Formula, Space group, Method, Result
K2Mo4O13, P-1, r²SCAN, electron mass (at 16° from b) 7.9 m_e; electron mass (at 15° from [101]) 20 m_e
PbMnPuO5, C2/c, r2SCAN+U, electron mass (along b) 5.6 m_e; electron mass (at 7° from the normal to the bc plane) 6.4 m_e; electron mass (at 7° from c) 7.1 m_e